According to r2SCAN, against HSE06's band edges, the Ni_Cu defect in monoclinic Sn3Zn3Cu6Se4S8 in Cm has a defect's donor level, below the conduction-band bottom of 0.34 eV, a defect's deepest level, from the nearer band edge of 0.34 eV, a defect's classical barrier to capture of 0.51 eV and a peak energy of the acceptor's emission of 0.48 eV.
According to HSE06 with independent particles, USb2O6 in C2/m (wavelength: 589) has an absorption coefficient at 589 nm on HSE06's bands of 0 per μm and an electronic permittivity by independent particles on HSE06's bands of 4.63.
At the r2SCAN meta-GGA level, orthorhombic Ca3GeH2 in Cmcm shows a calculated band gap of 0.60 eV.
At the HSE06 hybrid DFT level, ZnBe2Te3 in Cc shows a calculated band gap of 2.77 eV.
At the r2SCANh level, Mg16Ti7SiO32 in C2 shows a magnetic moment of 0.00 μB per atom.
According to DFT (PBEsol), rhombohedral Zr3N2 in R-3c has a magnetic moment of 0.00 μB per atom.
At the r2SCAN meta-GGA level, the Ni_i defect in orthorhombic TiSc3N4 in Cmmm shows a binding energy of one added Ni atom of -4.46 eV, a volume that one added Ni atom takes up of 17.9 Å³ and a change of the cell's net moment with one Ni atom added of 0.00 μB.
According to r2SCAN meta-GGA, orthorhombic NiTaB2 in Pnma has a density of 11.46 g/cm³, an energy above competing phases of -49 meV/atom, a cohesive energy of 6.92 eV/atom and a states at Fermi level of 0.21 per eV per atom. Experiment gives NiTaB2 (phase not stated) a density of 10.1 g/cm³.